Calculated properties

HISS predicts that a regular bond between Ga and O near the interface of amorphous SiO2 on β-phase Ga2O3(-201) (0.0 Å into the β-Ga2O3 from interface 1, total charge 0, reaction: Ga-O + NH3 → Ga-NH2 + H-O) (remark: one path at one site in one model; an end point may not be fully relaxed; more than one step, with one saddle converged; not checked against measurements) has an energy of the transition state with respect to the neutral site plus free NH3 of 0.91 eV.